Computed values

Task: estimate the r2SCAN result for zinc-blende MgSe (F-43m, no. 216).
Answer: volume 26.3 Å³/atom

Task: estimate the HSE06 result for Ag6Si2O7 (P2/c).
Answer: magnetic moment 0.00 μB/atom